At the GGA-PBEsol level, the band of the rock of CH3 bonded to N (the 4th highest in wavenumber of 4 such; 5 modes per cell) at the reacting site after the step Hf(NMe2)4 → Hf(NMe2)3* + NMe2* on bare iridium (111) substrate (1.0 nm² surface cell) (remark: not checked against measurements; the product may have lower forms) shows an infrared intensity (per cell, field normal to the surface) of 1.6 km/mol.

According to r²SCAN+rVV10, perovskite SrTiO₃:Bi,Sc (2 Bi_Sr + 2 Sc_Ti per 8 f.u.) (one quasi-random supercell, relaxed to zero stress, SG Cc) (remark: not checked against measurements) has an effective coordination number of Sr of 9.6, a largest displacement of Sr from its ideal site of 0.23 Å, a mean bond length of Ti of 1.944 Å, a shortest bond of Ti of 1.841 Å, an effective coordination number of Ti of 5.5 and a largest displacement of Ti from its ideal site of 0.22 Å.

At the optB88-vdW//rev-vdW-DF2 level, MoO₂Cl on Mo₃Si(110) with Si termination and an O precoverage of 8.9 per nm² (supercell area of 1.35 nm²) (remark: the same calculation in rev-vdW-DF2 missed its lab check on clean surfaces; the surface itself rearranges; the layer rearranges into a higher form than its reference, and a lower one may exist; the layer has a lower arrangement that the search missed) shows an adsorption energy (negative if bound) of -4.41 eV and a change in adsorption energy from the clean surface (positive if weaker) of -0.15 eV.

At the optB88-vdW//rev-vdW-DF2 level, Co(acac)3 adsorbed on Si-terminated CoSi2(111) precovered with 6.1 H per nm² (1.49 nm² cell, acac: acetylacetonate) (remark: the same calculation in rev-vdW-DF2 missed its lab check on clean surfaces) shows an adsorption energy (negative if bound) of -0.90 eV and a change in adsorption energy from the clean surface (positive if weaker) of 0.18 eV.

At the PBE0-D3(BJ)/SMD//B3LYP-D4 level, aqueous Ti-O scission with F⁻ as the etching species (Ti(OH)₃-OTi(OH)₃ cluster for TiO₂) (1 further explicit water, 1 mol/L etchant, metal-first pathway (the new group binds the metal first)) (remark: this method missed its lab check; the metal has fewer neighbors than in many solids, so may react far more easily than its film; the metal may hold too few waters; with so few waters the barrier may be far off; ωB97M-V's barriers on metals are below measured ones; forms with a further bridge, which can be much lower, were left out) shows a Gibbs energy barrier at 25 °C (largest rise from the reactants or any minimum reached first) of 46.5 kJ/mol and a log10 of the Eyring rate per bond in s⁻¹ (25 °C, 1 mol/L of etchant) of 4.6.

At the HSE06 on r²SCAN geometries level, an O atom (bonded to 2 In and 2 Zn; 3.45 Å from the defect) at an O vacancy (charge +2; the missing O was bonded to 2 In, 1 Ga and 1 Zn; nearest metals In at 1.9 Å, Ga at 2.0 Å, In at 2.6 Å, In at 2.9 Å and Zn at 3.2 Å) in amorphous multicomponent oxide with In, Ga and Zn cations in a mole ratio of 3:1:2 (remark: such values missed their lab check; a learned potential made the glass; includes a lasting rearrangement of the glass) shows a quadrupole coupling C_Q of ¹⁷O of 2.57 MHz.

At the rev-vdW-DF2//r²SCAN+rVV10 level, the reaction AsH3(g) → AsH2* + H* (dissociative adsorption; AsH2 goes to the Ga atom and H to the As atom) at two bonded surface atoms (bare Ga and bare As) on unpassivated clean In₀.₅Ga₀.₅As(110) surface (1.46 nm² supercell) (remark: r2SCAN+rVV10 missed its lab check on barriers; one random arrangement of the alloy) shows an activation barrier (from the adsorbed state) of 1.04 eV, a transition-state energy (relative to the separated reactants) of 0.57 eV and a reverse barrier of 0.72 eV.

At the LAK ΔSCF on r²SCAN geometries level, an O atom (neighbours Zn at 1.91 Å (which has 4 O), Zn at 1.99 Å (4 O), Zn at 2.02 Å (4 O), Zn at 2.49 Å (5 O)) in a-Ga-Zn-O (cation ratio Ga:Zn = 1:5) (defect-free, melt-quenched sample 7) (remark: not checked against measurements; a learned potential made the glass) shows a core-level O 1s binding-energy shift (relative to its element's mean in the defect-free film) of -0.33 eV.

At the HSE level, C on Zr's site in ZrSiO4 (I41/amd) shows a distance from the C atom to its nearest neighbour, O (charge +4) of 1.27 Å, a displacement of the C atom from the lattice site (charge +4) of 1.50 Å, a distance from the C atom to its nearest neighbour, O (charge +3) of 1.27 Å, a displacement of the C atom from the lattice site (charge +3) of 1.54 Å, a distance from the C atom to its nearest neighbour, O (charge +2) of 1.28 Å and a displacement of the C atom from the lattice site (charge +2) of 1.48 Å.

At the r²SCAN+rVV10//rev-vdW-DF2 level, AlI₃ adsorbed on the CH₃O-precovered Al-terminated Al₃Ta(110) surface (8.6 CH₃O/nm²) (supercell area of 1.4 nm²) (remark: the same calculation in rev-vdW-DF2 missed its lab check on clean surfaces; an adsorbed state may be short-lived; the layer has a lower arrangement that the search missed) shows an adsorption energy (negative if bound) of -0.61 eV.

At the r²SCAN level, a Zn atom (bonded to 4 O; 2.39 Å from the defect) at interstitial H (charge +1; as a hydroxyl; nearest metals Zn at 2.4 Å, Zn at 2.4 Å, Zn at 2.6 Å, Ga at 2.8 Å and Zn at 2.8 Å) in amorphous multicomponent oxide with In, Ga and Zn cations in a mole ratio of 1:3:6 (remark: not checked against measurements; a learned potential made the glass; includes a lasting rearrangement of the glass; without the cell's charged background, about 0.2 eV higher per unit of positive charge; with the core hole its sign may differ) shows an initial-state Zn 1s binding-energy shift (relative to its element's mean in the defect-free film) of -0.06 eV and an initial-state Zn 1s binding-energy shift (relative to the same atom without the defect) of 0.29 eV.

At the r²SCAN on HSE06 geometries level, a C dopant on a B site paired with a Mg dopant on a B site in cubic boron nitride (charge +1, spin 1/2, about Cs symmetry, nucleus: N with 3 B at 1.50 to 1.51 Å and 1 Mg at 1.83 Å, 3.02 Å from the atom with the most spin, mean of 2 alike) (remark: in a test radical the isotropic part was over 25% off the all-electron value) shows an isotropic ¹⁴N hyperfine coupling a of 2.14 MHz and an axial ¹⁴N hyperfine coupling b (A∥ = a + 2b) of 2.59 MHz.

At the DD-PBE0 on HSE06 geometries level, a Hf dopant on a Mg site in B1 magnesium oxide (charge +1, spin 1/2, about D4h symmetry, nucleus: Mg with 6 O at 2.08 to 2.14 Å, 3.02 Å from the atom with the most spin, mean of 4 alike) (remark: the isotropic part lacks core polarization) shows an isotropic ²⁵Mg hyperfine coupling a of 0.83 MHz and an axial ²⁵Mg hyperfine coupling b (A∥ = a + 2b) of -0.18 MHz.

According to HSE06-D3(BJ)//r²SCAN+rVV10, the etch step *TiF + *O + HF(g) + HF(g) → *TiF-F + *O-H + HF(g) (HF splitting its H-F bond over TiF and O, with a second HF as the proton's relay) on fluorinated anatase TiO2(001), with 4.7 terminal F per nm² (1.28 nm² cell) (remark: not checked against measurements) has a co-adsorption energy of both molecules before reaction (negative if bound) of -1.11 eV, a reaction energy (from the separated reactants to the separated products) of -0.79 eV, a reaction energy (from the separated reactants to the adsorbed products, before desorption) of -1.06 eV and a desorption energy of the gaseous product of 0.27 eV.

At the PBEsol on r²SCAN geometries level, the recoil ejection of Hf from the surface of initially bare monoclinic HfO2(-111), then modified (O replaced by 2 F: 3.1 per nm²) (kick along the outward normal to the Hf atom, which has 4 Hf-O and 3 Hf-F bonds to the surface and lies 1.78 Å below the highest atom, 1.31 nm² cell at 0 K) (remark: not checked against measurements) shows a frozen-atom removal energy (to take neutral Hf far away with every atom frozen) of 25.84 eV.

According to r²SCAN+rVV10, the reaction La-O + CH3OH → La-OCH3 + H-O of one molecule with one La-O bond in La₂Si₂O₇ with an amorphous structure (product configuration, at one 2.36 Å La–O bond chosen for a low transition state, attacked La bonded to 6 O, leaving O bonded to 1 Si and 2 La at 101° and 165° to it) (remark: a learned potential made the glass; other bonds change too) has a distance from the attacked La to the leaving O of 2.91 Å, a distance from the attacked La to the molecule's O of 2.34 Å, a distance from the molecule's O to the transferred H of 1.48 Å and a distance from the leaving O to the transferred H of 1.03 Å.

According to LC-ωPBE-D3(BJ)/SMD//B3LYP-D4, the aqueous cleavage of the Si-N bond of Si(NH2)3-N(SiH3)2 (a cluster model of silicon nitride) by water (helped by H2PO4⁻) (3 further explicit waters, etchant at 1 mol/L, associative path) (remark: this method missed its lab check; the change with temperature is unreliable; another of the molecules may react from a side branch more easily; a lower path may exist; ωB97M-V's Si-N barriers are far below those from measured etch rates) has a log10 of the Eyring rate per bond in s⁻¹ (80 °C, 1 mol/L of etchant) of 4.6 and a log10 of the Eyring rate per bond in s⁻¹ (160 °C, 1 mol/L of etchant) of 4.4.

At the GGA-PBEsol level, Beᵢ diffusion in c-boron arsenide (path: the lowest for long-range travel, charge +2) (remark: not checked against measurements) shows a migration barrier of 1.26 eV, a migration volume (positive if pressure raises the barrier) of 2.4 Å³, a slope of the migration barrier with tensile biaxial strain in the (001) plane of -32 meV/%, a slope of the migration barrier with tensile strain under uniaxial stress along [110] (minimum over orientations) of -25 meV/% and a slope of the migration barrier with tensile strain under uniaxial stress along [110] (maximum over orientations) of -6 meV/%.

According to rev-vdW-DF2, SiH₂I₂* → SiHI₂* + H* on Co/Si-terminated CoSi(100) with 3.4 preadsorbed CH₂CHCH₂ per nm² (supercell area of 1.17 nm²) (remark: this method missed its lab check on clean surfaces' barriers; the layer rearranges into a higher form than its reference, and a lower one may exist; it may split as it lands) has an activation barrier from the adsorbed reactant of 0.01 eV.

According to rev-vdW-DF2//r²SCAN+rVV10, SiH3(NMe2) adsorbed on zinc-blende ZnS(110), with one H2S for each top Zn, a third of them split into SH and H (associative (non-dissociative) adsorption at 0.82 nm⁻²) (remark: not checked against measurements; the surface is metastable, as it has a lower form; at best metastable, as a reacted form is lower in r2SCAN+rVV10) has an adsorption energy (negative if bound) of -0.51 eV.

According to r²SCAN, an In atom (bonded to 5 O; 3.73 Å from the defect) at an O vacancy holding one H (charge -1; as H on metal; the missing O was bonded to 3 In and 1 Zn; nearest metals Zn at 2.1 Å, In at 2.3 Å, In at 2.5 Å, In at 2.5 Å and In at 2.8 Å) in low-density amorphous structure of InGaZnO₄ at 5.53 grams per cubic centimetre (remark: not checked against measurements; a learned potential made the glass; it may ionize in a larger cell; metals trap two of the electrons, and in HSE06 such forms are almost never as stable as charge +1; without the cell's charged background, about 0.2 eV higher per unit of positive charge; with the core hole its sign may differ) has an initial-state In 1s binding-energy shift (relative to its element's mean in the defect-free film) of -0.03 eV and an initial-state In 1s binding-energy shift (relative to the same atom without the defect) of -0.16 eV.

According to GGA-PBEsol, P replacing Ti at the N-terminated TiN(111)/C54 TiSi₂(001) coincidence interface (interfacial area of 1.38 nm² per solute, 7:19 surface-cell matching, rotated 4.2°, strains of -3.1% and -3.6% applied to TiN, a the shortest and c the longest lattice axis) (remark: not checked against measurements; an idealized interface, with no sites tried inside the TiN; the solute relaxes over 1 Å off that site) has a segregation energy from a substitutional site in bulk TiSi2 (negative if bound) (most stable site) of -1.41 eV.

According to r²SCAN on HSE06 geometries, a Nb dopant on a Zr site paired with an O vacancy defect in monoclinic zirconia (charge 0, spin 1/2, on the O site with 4 Zr at a mean 2.21 Å, about C1 symmetry, nucleus: Nb with 6 O at 2.04 to 2.26 Å, part of the defect and with the most spin) (remark: transition-metal guests' couplings missed their lab check; much of the isotropic part may be the PAW potential's error; the PAW potential put a test molecule's isotropic part far off; the orbital term is left out, and may be large; in a test radical the isotropic part was over 25% off the all-electron value) has an isotropic ⁹³Nb hyperfine coupling a of -158 MHz.

At the HSE06 ΔSCF on r²SCAN geometries level, a Ge dopant on a Cd site in zinc-blende cadmium telluride (charge 0, atom: Cd with 4 Te at 2.84 Å, 4.7 Å from the defect) (remark: such values missed their lab check, which had only other elements) shows a core-level Cd 3d binding-energy shift (relative to the perfect crystal) of 0.00 eV.